Computed values

Ga2Pt2Ca3 (space group Pbcm), Vac_Ga⁰ center, 4d site (0.36, 0.59, 0.25), under Ga-rich conditions / DFT-r2SCAN / unrelaxed formation energy: 2.17 eV / change of net moment: 0.0 μB
α-aluminum(III) oxide, Y_Al-O_i complex / DFT-HSE06 (remark: shallow levels aren't counted) / highest stable charge: 2 e
Zn2SeS (space group R3m), Ce_Zn center, Wyckoff site 3a, (x, y, z) = (0, 0, 0.49), atomic chemical potentials minimizing the defect formation energy / r2SCAN with HSE06 band edges (remark: further charges may be stable) / formation energy with Fermi level at valence band top (charge +2): 0.34 eV / formation energy with Fermi level at valence band top (charge +1): 0.21 eV / formation energy with Fermi level at valence band top (charge 0): 2.76 eV
beta-gallium sesquioxide (space group C2/m), Ge_Ga-Ge_Ga complex / DFT-HSE06 / binding energy (positive if they attract) (Fermi level at the host's own trapped hole's level): -0.34 eV / binding energy (positive if they attract) (Fermi level at mid-gap): -0.34 eV / binding energy (positive if they attract) (Fermi level at the conduction band's bottom): -0.34 eV / binding energy (positive if they attract) (between neutral defects): -0.34 eV